DFT results

| Crystal | Symmetry | Theory | Calculated band gap [eV] | experiment |
|---|---|---|---|---|
| SrW2Si2C | P4/mmm, no. 123 | DFT (r2SCAN) | 0.00 | - |
| CrCo2GaC (chromium cobalt gallium carbide) | P4/mmm, no. 123 | DFT (r2SCAN) | 0.00 | - |
| Sr2ScUS6 (strontium scandium uranium sulfide) | P2_1/c, no. 14 | hybrid DFT (HSE06) | 2.51 | - |
| Rb3Y(AsO4)2 | P-3m1, no. 164 | hybrid DFT (HSE06) | 5.76 | - |
| CrP2O7 | P-1, no. 2 | hybrid DFT (HSE06) | 4.52 | - |
| Fe2InBr8 (iron indium bromide) | Cm, no. 8 | hybrid DFT (HSE06) | 1.42 | - |
| AgNiTiS3 | P21/m | hybrid DFT (HSE06) | 1.05 | - |
| barium titanium oxide | Amm2, no. 38 | hybrid DFT (HSE06) | 3.75 | BaTiO3 (perovskite, P4mm): band gap = 3.3 eV (approximate) |
| Ni-Pt compound Ni5Pt | P4/mmm, no. 123 | hybrid DFT (HSE06) | 0.00 | - |
| RuNb3S6 (ruthenium niobium sulfide) | P6_322, no. 182 | hybrid DFT (HSE06) | 0.00 | - |
| KThBr5 (potassium thorium bromide) | Cmcm, no. 63 | hybrid DFT (HSE06) | 4.49 | - |
| NaCl2F8 | C2/c, no. 15 | hybrid DFT (HSE06) | 1.26 | - |